DFT results

Q: What does DFT-PBE give for LuRh₃B [Pm-3m, no. 221]?
A: The E_form is -0.8 eV/atom.

Q: What does hybrid DFT (HSE06) give for ReO3-type CaZrF₆?
A: The E_form is -4.0 eV/atom.

Task: estimate the DFT (r2SCAN) result for LiHgVO₄ [P1, no. 1].
Answer: E_form -1.9 eV/atom

Task: estimate the r²SCAN+U result for FeAlO₃ [R3c, no. 161].
Answer: E_form -2.5 eV/atom

Q: What does DFT (r2SCAN) give for Mg₂MnRuGe₂ [P4/nmm, no. 129]?
A: The E_form is -0.3 eV/atom.

Task: estimate the r²SCAN+rVV10 result for LiPH₃Cl [P2₁/m, no. 11].
Answer: E_form -0.7 eV/atom

Task: estimate the hybrid DFT (HSE06) result for KAg₃Se₂ [P-3m1, no. 164].
Answer: E_form -0.5 eV/atom

Task: estimate the DFT (r2SCAN) result for Al(OH)₃ [P2₁2₁2₁, no. 19].
Answer: E_form -1.9 eV/atom
As measured, Al(OH)3 (phase not stated) has a formation enthalpy of -1.897 eV/atom.

Q: What does DFT-PBE give for B1 DyAs?
A: The E_form is -1.5 eV/atom.
Experimentally, it has a formation enthalpy of -78.1 kcal/mol (NaCl structure).

Task: estimate the HSEsol result for Cs₂RbTlBr₆ [Fm-3m, no. 225].
Answer: E_form -1.4 eV/atom

Task: estimate the r²SCAN+rVV10 result for Li₂Mn₂AlP₃ [Imm2, no. 44].
Answer: E_form -0.6 eV/atom

Task: estimate the r²SCAN+U+rVV10 result for RbMnF₄ [P-1, no. 2].
Answer: E_form -2.9 eV/atom